Calculations on an O atom (bonded to 3 In; 3.91 Å from the defect) (the lower in coupling of 2 such) at interstitial H (charge -1; as a hydroxyl; nearest metals In at 2.5 Å, In at 2.6 Å, In at 2.6 Å, In at 2.8 Å and In at 2.9 Å) in amorphous In-Zn oxide (In:Zn = 5:1) with LAK on r2SCAN geometries (remark: such values missed their lab check; a learned potential made the glass; it may ionize in a larger cell; metals trap two of the electrons, and in HSE06 such forms are almost never as stable as charge +1) yield a C_Q (e²qQ/h) of ¹⁷O of 4.47 MHz.